First-principles data

Formula  Space group  Case  Method  Remark  Result
iridium  Fm-3m  isolated 3.11 nm thick (111) slab, 14 layers of atoms, upper face decorated with ordered nitrogen adatoms (7.8 nm⁻²), J ∥ [10-1], T = 300 K  PBEsol on rescaled r2SCAN geometries  not checked against measurements  ballistic-limit G/W 58.9 G₀/nm; ballistic conductance normalised to cross-sectional area 1.47 ×10¹⁵ S/m²; conductance per unit cross section relative to bulk in the ballistic limit 0.721; conductivity ratio σ/σ_bulk assuming equal, constant relaxation times 0.526; ballistic conductance relative to the clean film along the same crystal direction 0.839
Ga-Zn-O in the amorphous phase (Ga:Zn at. ratio 1:5)  -  Zn atom (bonded to 4 O; 2.98 Å from the defect) at an O vacancy (charge +2; the missing O was bonded to 2 Ga and 1 Zn; nearest metals Ga at 2.1 Å, Zn at 2.6 Å, Zn at 3.0 Å, Ga at 3.3 Å and Zn at 3.4 Å)  r²SCAN  such values missed their lab check; a learned potential made the glass; the sign means little, as η is near 1  zinc-67 quadrupolar coupling C_Q 8.1 MHz; asymmetry parameter η of the electric field gradient tensor 0.90
polar o-phase (Pca21) ZrO2 (011) film with 8 layers of metal ions and vacuum on both sides  -  bulk polarization along c, pristine surfaces  LDA on r2SCAN+rVV10 geometries  not checked against measurements; includes the effect of the field from its faces' net charge; it may have no barrier to the lower form; only metastable  surface excess energy per unit area relative to the parent crystal, averaged over both sides 1.802 J m-2; E − E(bulk monoclinic P21/c) 572.0 meV per cation
silicon carbide  F-43m  substitutional N on the Si site at the C-core 90° Shockley partial, Burgers vector 1/6⟨112⟩, line along ⟨110⟩, glide plane (111), core structure: glide set, with the double-period reconstruction, one defect per 12.3 Å of line  r²SCAN  this method missed its lab check in Si  Eb to the dislocation (q = +1, Eb > 0 attractive) 3.42 eV; Eb to the dislocation (q = 0, Eb > 0 attractive) 3.65 eV
interstitial hydrogen close to the interface of a HfO2/SiO2 bilayer on (001)-oriented Si0.5Ge0.5 biaxially strained to the Si lattice constant  -  1.3 Å into the amorphous SiO2 from interface 1, the upper (001) face of Si0.5Ge0.5 against SiO2, bonded to 1 Si at charge +1, bonded to 1 Si at charge -1, Fermi level at the VBM of Si0.5Ge0.5, against H2 molecules  HSE06  one site in one model; its rebonding leaves an atom further out short of a bond; not converged with the cell's size; not checked against measurements  formation energy, charge state +1 0.87 eV
the aqueous cleavage of the Si-O bond of Si(OSiH3)(OH)F-OSiH3 (a cluster model of SiO2) by F⁻ with NH4⁺  -  3 further explicit waters, etchant at 1 mol/L, its parts already together, associative path  B3LYP-D4/C-PCM  this method missed its lab check  free-energy increase ΔG at 25 °C between the two states identified by ωB97M-V as setting the barrier 59.4 kJ/mol
As segregated at the Σ7 (21-30)[0001] symmetric tilt grain boundary in hcp Ru  -  1 solute atom per 0.61 nm²  GGA-PBEsol  the same calculation in r2SCAN missed its lab check  solute segregation energy to the lowest-energy site from a substitutional site in bulk Ru (negative if bound) -1.67 eV
AlH(CH3)2 on Al/Ir-terminated IrAl(110) with 2.9 preadsorbed PF3 per nm²  -  in-plane cell area 1.02 nm²  optB88-vdW//rev-vdW-DF2  the same calculation in rev-vdW-DF2 missed its lab check on clean surfaces; a bond is so stretched that an adsorbate may be little more than its pieces  chemisorption or physisorption energy (negative if bound) -2.63 eV
gaseous Co(vtms)(CO)(NO)⁻  -  doublet, anion of: carbonyl(nitrosyl)(vinyltrimethylsilane)cobalt  ωB97X-D3(BJ)  -  Hirshfeld spin density on the CO ligand 0.23; Hirshfeld spin population of the NO ligand 1.40
surface-hydroxylated m-HfO2(-111) (2.3 OH_t and 2.3 OH_br per nm²)  -  C atom (in C8H13HfO; bonded to H, 2 C and Hf; one of 4 alike) of the adsorbed product of the step O-H* + Hf(MeCp)2Me(OMe) → O-Hf(MeCp)Me(OMe)* + MeCpH, adsorption density 0.76 nm⁻²  PBEsol ΔSCF on r2SCAN+rVV10 geometries  not checked against measurements; the product may have lower forms  core-level C 1s binding-energy shift (relative to C bonded to H, 2 C and Hf in gaseous Hf(MeCp)2Me(OMe), a mean over 4 such atoms) -0.24 eV
PH* + * → H* + P* on Al-terminated Ni2Al3(10-11), with * a surface site  -  -  harmonic transition-state theory on optB88-vdW//rev-vdW-DF2  the same calculation in rev-vdW-DF2 missed its lab check on barriers  log10(k1/s⁻¹), forward step, T = 200 °C 10.4; log10(k1/s⁻¹), forward step, T = 300 °C 10.8; log10(k1/s⁻¹), forward step, T = 400 °C 11.1; log10 of the reverse rate constant in s⁻¹ at 300 °C, per site at unit coverages 0.9
amorphous Ga-Zn oxide (Ga:Zn = 1:1)  -  O atom (of a hydroxyl; neighbours Zn at 1.94 Å (which has 4 O), Zn at 2.05 Å (6 O); H at 0.975 Å; 0.97 Å from the defect) at interstitial H (charge -1; as a hydroxyl; nearest metals Zn at 2.2 Å, Zn at 2.5 Å, Ga at 2.7 Å, Ga at 2.8 Å and Ga at 3.0 Å)  HSE06 ΔSCF on r2SCAN geometries  a learned potential made the glass; metals trap two of the electrons; without the cell's charged background, about 0.2 eV higher per unit of positive charge  O 1s BE shift vs. mean O BE of the defect-free film 0.47 eV